[r2SCAN+rVV10] Nd(HCO2)(SO4)·H2O (space group P4_1): volumetric mass density = 3.68 g/cm3, energy above the lowest-energy combination of other phases = 34 meV/atom
[r2SCAN meta-GGA] C-type GaP3O9 (space group Cc): volumetric mass density = 3.31 g/cm3, energy above the lowest-energy combination of other phases = -79 meV/atom, cohesive energy (E_coh) = 5.25 eV/atom